First-principles data

Calculations on Ta8Nb3W2 (P-1) with r²SCAN yield a single-crystal elastic constant C11 of 298 GPa, a single-crystal elastic constant C12 of 161 GPa, a single-crystal elastic constant C13 of 169 GPa, a single-crystal elastic constant C22 of 305 GPa, a single-crystal elastic constant C23 of 163 GPa and a single-crystal elastic constant C33 of 296 GPa.
With r²SCAN, we obtain for PdGaF6 (P-1) a single-crystal elastic constant C11 of 83.7 GPa, a single-crystal elastic constant C12 of 2.7 GPa, a single-crystal elastic constant C13 of 39.6 GPa, a single-crystal elastic constant C22 of 77.0 GPa, a single-crystal elastic constant C23 of 40.3 GPa and a single-crystal elastic constant C33 of 108 GPa.
Calculations on LaPN2 (C2/c) with r²SCAN yield a single-crystal elastic constant C44 of 21.8 GPa, a single-crystal elastic constant C55 of 40.6 GPa, a single-crystal elastic constant C66 of 18.3 GPa, a single-crystal elastic constant C15 of -35.6 GPa, a single-crystal elastic constant C25 of -3.7 GPa and a single-crystal elastic constant C35 of -20.6 GPa.
With r²SCAN, we obtain for KCu3P3O8F6 (C2/c) a single-crystal elastic constant C11 of 76.4 GPa, a single-crystal elastic constant C12 of 26.1 GPa, a single-crystal elastic constant C13 of 30.4 GPa, a single-crystal elastic constant C22 of 36.7 GPa, a single-crystal elastic constant C23 of 18.8 GPa and a single-crystal elastic constant C33 of 61.7 GPa.